{"compound": "F2 adsorbed on Si(111)-(1×1)-Cl with monolayer Cl termination of the top Si atoms", "system": "coverage 0.87 per nm², reacted: split into 2 × F (on Si), 1 F-F bond opened", "method": "HSE06-D3//r2SCAN+rVV10", "remark": "not checked against measurements; other products may be lower", "reactive chemisorption energy, gas-phase reference (negative = exothermic) [eV]": -5.81}
{"compound": "GaN", "system": "Zn_Ga–B_Ga center, charge 0, spin 1/2, about C1 symmetry, nucleus: B with 3 N at 1.49 to 1.55 Å, part of the defect, 2.78 Å from the atom with the most spin", "method": "HSE06", "remark": "in a test radical the isotropic part was over 25% off the all-electron value", "¹¹B isotropic HFCC [MHz]": -0.87, "dipolar hyperfine coupling T of ¹¹B (A∥ = a_iso + 2T) [MHz]": 0.64}
{"compound": "decomposition of HCHO* to CH2* + O* on the (110) surface of molybdenum precovered with ethylbenzene at 1.7 molecules per square nanometer", "system": "1.75 nm² cell, PhEt: ethylbenzene", "method": "optB88-vdW//rev-vdW-DF2", "remark": "not checked against measurements; the search may have missed a lower arrangement of the layer", "surface reaction energy ΔE, each adsorbate in its own cell [eV]": -1.62}
{"compound": "4H-SiC", "system": "V_Si–Cl_C center, ground-state structure at each charge state q", "method": "DD-r2SCAN", "remark": "the spin is unsure; not checked against measurements", "relaxation volume at charge +1, Fermi level at the top of the valence band [Å3]": 7.6, "V_rel (q = +1, EF = CBM) [Å3]": 8.1, "linear strain dependence of the formation energy under in-plane biaxial tension on (001), defect charge +1, Fermi level pinned at the valence band edge [meV/%]": -221, "minimum ∂E_form/∂ε over orientations, uniaxial tension along [100] with lateral relaxation, charge state +1, Fermi level at Ev [meV/%]": -112, "upper limit over orientations of the formation energy vs. tensile strain slope, uniaxial stress along [100], charge +1, Fermi energy at the valence band edge [meV/%]": -76}
{"compound": "zircon-type HfSiO4", "system": "Be_Si", "method": "DD-RSH-CAM", "trap level Et − Ev (−/0) [eV]": 2.57, "trap depth Ec − Et (−/0) [eV]": 6.33, "trap level Et − Ev (2−/−) [eV]": 3.05, "trap depth Ec − Et (2−/−) [eV]": 5.85}
{"compound": "tetragonal Mo2N", "space_group": "I4_1/amd", "system": "unsupported (001) film with a thickness of 0.79 nm, made, 12 atomic layers, T = 300 K, current along the less conductive in-plane <100> axis", "method": "r2SCAN", "remark": "not checked against measurements", "CRTA conductivity divided by the bulk value at identical τ": 0.274}
{"compound": "GaP", "system": "Ta_Ga, charge 0, spin 1, about Td symmetry, nucleus: Ta with 4 P at 2.42 to 2.43 Å, part of the defect and with the most spin", "method": "r2SCAN on HSE06 geometries", "Voronoi spin population of the atom [electrons]": 1.321}
{"compound": "amorphous multicomponent oxide with In, Ga and Zn cations in a mole ratio of 1:2:1", "system": "O atom (bonded to 2 Ga and 1 Zn; 3.09 Å from the defect) at an O vacancy (charge +2; the missing O was bonded to 1 In and 2 Zn; nearest metals Zn at 2.0 Å, In at 2.0 Å, Zn at 2.1 Å, Ga at 3.5 Å and In at 3.7 Å)", "method": "r2SCAN", "remark": "such values missed their lab check; a learned potential made the glass; includes a lasting rearrangement of the glass", "¹⁷O quadrupolar coupling constant C_Q [MHz]": 6.23, "quadrupolar asymmetry parameter ηQ": 0.29}
{"compound": "alpha-Al2O3", "space_group": "R-3c", "system": "Ca on Al's site next to a vacancy of O, charge -1", "method": "r2SCAN", "remark": "the vacancy's electrons may be shared out unevenly", "net atomic charge from Bader analysis for one O atom 2.8 Å from the center of the defect [e]": -1.69, "net atomic charge from Bader analysis for one O atom 2.9 Å from the center of the defect [e]": -1.68, "average net Bader charge of 2 oxygen atoms at a distance of 3.1 Å from the defect centre [e]": -1.67, "average net Bader charge of 2 oxygen atoms at a distance of 3.3 Å from the defect centre [e]": -1.71, "net atomic charge from Bader analysis for one Al atom 3.3 Å from the center of the defect [e]": 2.51, "net atomic charge from Bader analysis for one O atom 4.9 Å from the center of the defect [e]": -1.67}
{"compound": "gaseous ZnF(NH2)", "system": "name: amidofluorozinc", "method": "binary-encounter-Bethe (BEB) theory on G0W0 levels//ωB97X-D3(BJ)", "remark": "not checked against measurements", "position of the maximum in the electron ionisation cross-section [eV]": 106}
{"compound": "amorphous indium-gallium oxide (1:5 In:Ga)", "system": "O atom (bonded to 3 Ga; 3.62 Å from the defect) at interstitial H (charge +1; as a hydroxyl; nearest metals Ga at 2.3 Å, Ga at 2.6 Å, Ga at 2.8 Å, Ga at 2.8 Å and Ga at 2.8 Å)", "method": "HSE06 on r2SCAN geometries", "remark": "such values missed their lab check; a learned potential made the glass", "¹⁷O quadrupolar coupling constant C_Q [MHz]": 6.15}
{"compound": "As vacancy with added F near the interface of Al2O3 on cation-terminated In0.5Ga0.5As(001)", "system": "7.9 Å inside In0.5Ga0.5As from interface 1, the cation-terminated top In0.5Ga0.5As (001) surface capped by Al2O3", "method": "HSE06", "remark": "one site in one model", "total spin magnetization in charge state +1 [μ_B]": 1, "nearest-neighbor distance of the F atom, to Ga, charge state +1 [angstrom]": 1.902, "net atomic charge on the F atom from IAO population analysis, charge state +1 [e]": -0.52, "Hirshfeld spin moment of the In atom carrying the most spin, charge state +1 [μ_B]": 0.29}